Q: What does r²SCAN give for LiSrZnF6 (P312)?
A: The unit cell dimension a is 5.133 Å, the cell parameter along the c axis is 5.235 Å, the density ρ is 3.808 g/cm³, the average nearest-neighbor distance is 1.999 Å, the distance from lithium to the closest atom in its first coordination shell is 1.991 Å and the largest Li–ligand distance in the first coordination shell is 1.991 Å.

Task: estimate the r²SCAN result for PtPbAsO6 (#149).
Answer: unit cell dimension a 5.094 Å, cell parameter along the c axis 5.042 Å, density ρ 8.400 g/cm³ and average nearest-neighbor distance 1.931 Å

Q: What does r²SCAN give for CuNiO2 (#12) (-1% biaxial strain parallel to (001)) (remark: doubtful)?
A: The unit cell dimension a is 5.368 Å, the b lattice parameter is 2.791 Å, the cell parameter along the c axis is 5.591 Å, the density ρ is 6.797 g/cm³, the average nearest-neighbor distance is 1.979 Å and the distance from copper to the closest atom in its first coordination shell is 1.961 Å.

Task: estimate the r²SCAN result for MgZnCd2Te4 (#8) (+1.5% biaxial strain parallel to (010)).
Answer: unit cell dimension a 15.30 Å, b lattice parameter 4.476 Å, cell parameter along the c axis 7.990 Å, density ρ 5.082 g/cm³, average nearest-neighbor distance 2.753 Å and distance from cadmium to the closest atom in its first coordination shell 2.829 Å